{"formula": "Ca2B2SiO7", "sg": "P-421m", "case": "+2% uniaxial strain along [100]", "xc": "DFT (LDA)", "electron effective mass [m_e]": 0.57}
{"formula": "carbonyl sulfide (COS)", "sg": "R3m", "case": "at 4.5 GPa", "xc": "rev-vdW-DF2", "electron effective mass [m_e]": 1.28}
{"formula": "BiInSe2", "sg": "R3m", "case": "uniaxially strained by +1% along [1-100]", "xc": "rVV10", "remark": "doubtful: the gap is so narrow that the bands may be inverted", "electron effective mass [m_e]": 0.13}
{"formula": "Al3Ga5Se7S", "sg": "P3m1", "xc": "N12", "electron effective mass [m_e]": 0.24}
{"formula": "Si2CN4", "sg": "Aea2", "case": "uniaxially strained by -1% along [010]", "xc": "GFN1-xTB (tight binding)", "electron effective mass [m_e]": 1.64}
{"formula": "tin dioxide (SnO2)", "case": "atomically thin sheet", "xc": "DFT (r2SCAN)", "electron effective mass [m_e]": 0.35}
{"formula": "AlS", "sg": "Pnnm", "xc": "DFT (PBEsol)", "electron effective mass [m_e]": 0.93}
{"formula": "Pb2ZrSnO6", "sg": "Pmm2", "case": "+1% biaxial strain in the (001) plane", "xc": "hybrid DFT (HSE06)", "electron effective mass [m_e]": 0.35}